DFT results

We ran GGA-PBEsol on Mn$_5$MoSi$_2$ (P-4m2, tetragonal) and found that its density is 7.799 g/cm³, its mean distance to the nearest neighbour is 2.250 Å, its lattice constant a is 4.456 Å, its lattice constant c is 4.577 Å and its mean distance from the Mn site to its 14 nearest neighbours is 2.611 Å.
We ran r²SCAN on In$_3$BSb$_4$ (P4/mmm, tetragonal) and found that its density is 6.648 g/cm³, its mean distance to the nearest neighbour is 2.694 Å, its lattice constant a is 4.216 Å, its lattice constant c is 11.83 Å and its mean distance from the B site to its 6 nearest neighbours is 2.743 Å.
When metacinnabar (mercury sulfide) ((001) in-plane biaxial strain of +1.5%) is calculated with r²SCAN, the density is 7.338 g/cm³, the mean distance to the nearest neighbour is 2.577 Å, the shortest distance from Hg to its first shell of neighbours is 2.577 Å, the longest distance from Hg to its first shell of neighbours is 2.577 Å and the strain normal to the (001) plane is -2.386 %. Measurements on unstrained HgS (β, F-43m) find a density of 7730 kg/m³ (298 K).
We ran r²SCAN on Zr$_3$PO (R-3, rhombohedral) and found that its density is 6.122 g/cm³, its mean distance to the nearest neighbour is 2.322 Å, its lattice constant a is 5.922 Å, its lattice constant c is 17.18 Å and its mean distance from the P site to its 6 nearest neighbours is 2.562 Å.
When InB2NSb2 (Cm) is calculated with r²SCAN, the density is 5.767 g/cm³, the mean distance to the nearest neighbour is 2.016 Å, the lattice constant a is 12.02 Å, the lattice constant b is 2.841 Å, the lattice constant c is 6.754 Å and the β of the conventional cell is 100.2 °.
We ran r²SCAN on PdInF$_6$ (P2$_1$/c, monoclinic) and found that its density is 5.012 g/cm³, its mean distance to the nearest neighbour is 2.024 Å, its lattice constant a is 7.520 Å, its lattice constant b is 5.188 Å, its lattice constant c is 5.739 Å and its β of the conventional cell is 97.21 °.
When In$_2$SnSe (Pmn2$_1$, orthorhombic) is calculated with r²SCAN, the density is 5.344 g/cm³ and the mean distance to the nearest neighbour is 2.765 Å.
We ran r²SCAN on ZnAlInS$_2$Te$_2$ (C2, monoclinic) and found that its density is 4.502 g/cm³, its mean distance to the nearest neighbour is 2.418 Å, its lattice constant a is 8.142 Å, its lattice constant b is 11.04 Å, its lattice constant c is 5.936 Å and its β of the conventional cell is 133.3 °.